DFT results

compound  symmetry  theory  lowest optical phonon at the zone centre (negative if imaginary) [cm⁻¹]
Mg2SnK2Te4  C2/m  r2SCAN  20.78
TiN  P-62m  SevenNet-0 (machine-learned potential)  85.43